Simulation summary

an extra Ir atom in hydrogenated amorphous carbon (a-C:H) with 36% H, charge +1, Fermi level at mid-gap, mean over cells' lowest sites / r2SCAN (remark: not checked against measurements; the glass is a bond-switching model; charge or spin leaves the guest in some cells) / solution energy (against bulk Ir) 3.20 eV / solution energy (against a free Ir atom) -3.90 eV
Os (space group P6_3/mmc, hexagonal), Mg_Os defect / r2SCAN (remark: not checked against measurements) / solution energy (against bulk Mg) 1.09 eV
glassy Y2O3, one He atom, most stable site in a single supercell, center 2.25 Å from the nearest unperturbed host atom, shortest guest–host distance d(He–Y) = 2.32 Å / r2SCAN+rVV10 (remark: not checked against measurements; a learned potential made the glass) / solution energy (from the free gas, negative if bound) 0.39 eV / zero-point correction to the solution energy 0.06 eV
glassy CaMgSi2O6, one H2 molecule, most stable site in a single supercell, center 2.56 Å from the nearest unperturbed host atom, shortest guest–host distance d(H–O) = 2.37 Å / r2SCAN on r2SCAN+rVV10 geometries (remark: not checked against measurements; a learned potential made the glass) / solution energy (from the free gas, negative if bound) 0.07 eV